Formula; Symmetry; System; Functional; Third-order force as a percentage of the second-order force for classical thermal displacements; Four-phonon share of heat-carrying phonon scattering in per cent; Percentage contribution of tunneling to thermal conductivity
BaSr4S5; Immm; at 300 K; r2SCAN+rVV10; 17; 7; 3
Mg2Al4Si5O18; Cccm; at 300 K; r2SCAN meta-GGA; 13; 8; 12
Al4GaSb5; Imm2, orthorhombic; at 600 K; r2SCAN+rVV10; 24; 26; 1
SnCuLa3Se7; P63, hexagonal; at 300 K; r2SCAN+rVV10; 19; 5; 13
SrLiP; P63/mmc, hexagonal; at 600 K; r2SCAN meta-GGA; 23; 11; 7
CoNiY2O6; P21/c, monoclinic; at 300 K; r2SCAN+U; 15; 4; 7
SrGeF; R-3m, rhombohedral; at 300 K; r2SCAN meta-GGA; 19; 6; 3
BaGe2O5; Cmce, orthorhombic; at 600 K; r2SCAN meta-GGA; 20; 9; 19
CrBiTeO6; P-31c, trigonal; at 300 K; r2SCAN+U; 13; 8; 6
Cr2Mn3Si3O12 garnet; -; at 600 K; r2SCAN+U; 19; 13; 57
CrBiCa2O6; P21/m, monoclinic; at 300 K; r2SCAN+U; 16; 13; 15
In3MnMg2S8; C2/m, monoclinic; at 600 K; r2SCAN meta-GGA; 27; 12; 16
HgAg2GeTe4; I-4, tetragonal; at 300 K; r2SCAN+rVV10; 25; 32; 25
Sc2S3; C2/m, monoclinic; at 600 K; r2SCAN meta-GGA; 24; 8; 13
NiTi3V2P6O24; R3, rhombohedral; at 600 K; r2SCAN+U; 19; 23; 42
MgFeRhO4; P4122; at 600 K; r2SCAN+U; 22; 7; 6